{"compound": "WPtS₄", "space_group": "P2/m", "method": "r2SCAN+rVV10", "mean W-site bond distance (CN = 6) [angstrom]": 2.415}